formula & symmetry & case & method & remark & formation enthalpy [eV per atom] \\
\hline
Zr4Mn3Rh & P4/mmm & - & LDA & doubtful: it includes the strain energy of another functional's geometry & -0.03 \\
Pt2Ag5Au5 & Pmmm & 1 + 1 superlattice & LDA & doubtful: it includes the strain energy of another functional's geometry & 0.00 \\
TaMoRh2 & P4/mmm & 2 + 2 superlattice & r²SCAN & - & -0.32 \\
RbHTe & P21/m & - & PBEsol & - & -0.49 \\